DFT results

compound  case  theory  remark  result
amorphous oxide of Ga and Zn in the atomic ratio 5:1  O atom (neighbours Ga at 1.89 Å (which has 4 O), Ga at 1.94 Å (4 O), Zn at 2.01 Å (4 O); 2.6 Å from the defect) at an O vacancy with one H 2.3 Å away (charge 0; as H on metal; the missing O was bonded to 3 Ga; the metals nearest to the vacant site are Ga at 1.6 Å, Ga at 1.7 Å, Ga at 1.9 Å, Zn at 3.2 Å and Ga at 3.3 Å)  r²SCAN  a learned potential made the glass; this form is never the stable one in HSE06  s-projected atomic spin population (PAW sphere) 0.021 electrons; l = 1 projected spin population in the atom's PAW augmentation sphere 0.084 electrons
amorphous InGaZnO4 of low density (5.24 g/cm³)  In atom (neighbours O at 2.05, 2.09 and 2.14 Å; nearest metal Zn at 3.03 Å; 3.3 Å from the defect) with the most spin in its sphere at an O vacancy holding one H (charge 0; as H on metal; the missing O was bonded to 2 In and 2 Zn; nearest metals Zn at 1.8 Å, Zn at 2.0 Å, Ga at 3.3 Å, In at 3.3 Å and In at 3.4 Å)  HSE06 on r2SCAN geometries  a learned potential made the glass; it may ionize in a larger cell; this form is never the stable one in HSE06  s-projected atomic spin population (PAW sphere) 0.193 electrons; l = 1 projected spin population in the atom's PAW augmentation sphere 0.064 electrons; d-orbital spin population in the atom's PAW sphere 0.011 electrons
am-Ga2O3  Ga atom (neighbours O at 1.81, 1.90, 1.92 and 2.03 Å; nearest metal Ga at 2.84 Å; 2.18 Å from the defect) at an O vacancy with one H 2.1 Å away (charge 0; as H on metal; the missing O was bonded to 2 Ga; the metals nearest to the vacant site are Ga at 1.2 Å, Ga at 2.2 Å, Ga at 3.2 Å, Ga at 3.5 Å and Ga at 3.5 Å)  HSE06 on r2SCAN geometries  a learned potential made the glass; this form is never the stable one in HSE06  s-projected atomic spin population (PAW sphere) 0.010 electrons; l = 1 projected spin population in the atom's PAW augmentation sphere 0.016 electrons; d-orbital spin population in the atom's PAW sphere 0.008 electrons